When the gas-phase dissociative ionization e⁻ + YCp2(SiH3) → YCp(SiH3)⁺ + Cp + 2 e⁻ is calculated with r2SCAN-D4//ωB97X-D3(BJ) (remark: not checked against measurements), the thermochemical onset at 0 K is 10.04 eV.

We ran r2SCAN-D4//ωB97X-D3(BJ) on the gas-phase dissociative electron attachment e⁻ + NbO(OH)(OiPr)2 → NbO(OH)(OiPr) + OiPr⁻ (remark: not checked against measurements) and found that its thermochemical onset at 0 K is 2.95 eV.

When the gas-phase dissociative ionization e⁻ + ZnH(NMe2) → ZnH + NMe2⁺ (rearranged) + 2 e⁻ is calculated with ωB97M-V//ωB97X-D3(BJ) (remark: not checked against measurements), the thermochemical onset at 0 K is 8.70 eV.

We ran B2GP-PLYP-D3(BJ)//ωB97X-D3(BJ) on the gas-phase dissociative electron attachment e⁻ + Pt(MeCp)Me2(NH2) → PtMe2(NH2) + MeCp⁻ (remark: not checked against measurements) and found that its thermochemical onset at 0 K is 1.15 eV.

We ran CCSD(T)//ωB97X-D3(BJ) on the gas-phase ion-pair formation e⁻ + La(OMe)3 → La(OMe)2⁺ + OCH3⁻ + e⁻ (remark: not checked against measurements) and found that its thermochemical onset at 0 K is 7.90 eV.

When the PCl2⁺ + NiPr2 + 2e⁻ channel in electron ionization of gas-phase PCl2(NiPr2) is calculated with ωB97M-V//ωB97X-D3(BJ) (remark: not checked against measurements), the thermochemical onset at 0 K is 11.64 eV.

We ran B2GP-PLYP-D3(BJ)//ωB97X-D3(BJ) on the gas-phase dissociative ionization e⁻ + Me2S2 → SMe⁺ (rearranged) + SMe + 2 e⁻ (parent molecule: dimethyl disulfide) (remark: not checked against measurements) and found that its thermochemical onset at 0 K is 10.54 eV.

We ran ωB97M-V//ωB97X-D3(BJ) on the gas-phase ion-pair formation e⁻ + YCp2(SH) → YCp2⁺ + SH⁻ + e⁻ (remark: not checked against measurements) and found that its thermochemical onset at 0 K is 6.74 eV.

We ran PBE0-D3(BJ)//ωB97X-D3(BJ) on the gas-phase ion-pair formation e⁻ + MoCl4(NMe2) → MoCl4⁻ + NMe2⁺ (rearranged) + e⁻ (remark: not checked against measurements) and found that its thermochemical onset at 0 K is 4.91 eV.

When the gas-phase dissociative ionization e⁻ + Sn(hmds)(OH) → Sn(hmds) + OH⁺ + 2 e⁻ (hmds: bis(trimethylsilyl)amido) is calculated with PBE0-D3(BJ)//ωB97X-D3(BJ) (remark: not checked against measurements), the thermochemical onset at 0 K is 16.82 eV.

When the gas-phase DEA channel ScCl3(py) + e⁻ → Cl⁻ + ScCl2(py) (py: pyridine) is calculated with PBE0-D3(BJ)//ωB97X-D3(BJ) (remark: not checked against measurements), the thermochemical onset at 0 K is 1.68 eV.

We ran ωB97M-V//ωB97X-D3(BJ) on the gas-phase ion-pair formation e⁻ + Ni(allyl)(hfac) → Ni(allyl)⁺ + hfac⁻ + e⁻ (hfac: hexafluoroacetylacetonato) (remark: not checked against measurements) and found that its thermochemical onset at 0 K is 7.56 eV.